Simulation summary

formula	space group	functional	result
Sc₅ZrSb₆ (scandium zirconium antimonide)	C2/m	r2SCAN+rVV10	density of states at the Fermi level with spin-orbit coupling 0.26 per eV per atom
Cu2SnTe3	Imm2	r2SCAN+rVV10	density of states at the Fermi level with spin-orbit coupling 0.07 per eV per atom
La₁₂SnSi₆ (lanthanum tin silicide)	Im-3	r2SCAN	density of states at the Fermi level with spin-orbit coupling 0.58 per eV per atom
Fe-Co-Pt compound Fe₂Co₃Pt₃	Pmmm	r2SCAN	density of states at the Fermi level with spin-orbit coupling 0.50 per eV per atom; E_coh with spin-orbit coupling 5.02 eV per atom
NiIrGe₂ (nickel iridium germanide)	P2₁/m	r2SCAN	density of states at the Fermi level with spin-orbit coupling 0.22 per eV per atom
Ti3Au4Zn2	C2/m	r2SCAN	density of states at the Fermi level with spin-orbit coupling 0.50 per eV per atom
Mg-Hf-Pd-In compound MgHfPdIn	F-43m	r2SCAN	density of states at the Fermi level with spin-orbit coupling 0.38 per eV per atom
Hf₃NiPt₂GaAl₂	Amm2	r2SCAN	density of states at the Fermi level with spin-orbit coupling 0.20 per eV per atom
Rh₄GaSb (rhodium gallium antimonide)	Cmcm	r2SCAN	density of states at the Fermi level with spin-orbit coupling 0.70 per eV per atom
Ba₆Bi₆O₁₇ (barium bismuth oxide)	Immm	r2SCAN	density of states at the Fermi level with spin-orbit coupling 0.10 per eV per atom
Y3IrAl3Ge2	P-62m	r2SCAN	density of states at the Fermi level with spin-orbit coupling 0.24 per eV per atom
Rh₅IrB₄ (rhodium iridium boride)	C2/m	r2SCAN	density of states at the Fermi level with spin-orbit coupling 0.48 per eV per atom; E_coh with spin-orbit coupling 6.07 eV per atom
Hf-Zr-Bi compound HfZr₁₂Bi₃	Pmmm	r2SCAN	density of states at the Fermi level with spin-orbit coupling 1.21 per eV per atom
La₄CuAu₂Sb₈ (lanthanum copper gold antimonide)	I-42m	r2SCAN+rVV10	density of states at the Fermi level with spin-orbit coupling 0.36 per eV per atom
La₄YTe₇ (lanthanum yttrium telluride)	Cm	r2SCAN+rVV10	density of states at the Fermi level with spin-orbit coupling 0.17 per eV per atom
AcOsSiH	P4/nmm	r2SCAN	density of states at the Fermi level with spin-orbit coupling 0.35 per eV per atom
Au-Ga-Bi compound Au₅GaBi	P4/mmm	r2SCAN	density of states at the Fermi level with spin-orbit coupling 0.35 per eV per atom
SrNi2Sn	R-3m	r2SCAN	density of states at the Fermi level with spin-orbit coupling 0.56 per eV per atom
Ca₃BiP (calcium bismuth phosphide)	P2/m	r2SCAN+rVV10	density of states at the Fermi level with spin-orbit coupling 0.018 per eV per atom
Ni-Cu-Au compound NiCuAu₆	I4/mmm	r2SCAN	density of states at the Fermi level with spin-orbit coupling 0.41 per eV per atom
Li₃Rh₂PaS₆ (lithium rhodium protactinium sulfide)	C2/m	r2SCAN	density of states at the Fermi level with spin-orbit coupling 0.23 per eV per atom
W-Fe-Co compound WFeCo	Imma	r2SCAN	density of states at the Fermi level with spin-orbit coupling 1.11 per eV per atom; E_coh with spin-orbit coupling 5.50 eV per atom
Hf-Pt-Ga compound HfPtGa	P-62m	r2SCAN	density of states at the Fermi level with spin-orbit coupling 0.19 per eV per atom
Sr2CuAu2	Immm	r2SCAN	density of states at the Fermi level with spin-orbit coupling 0.46 per eV per atom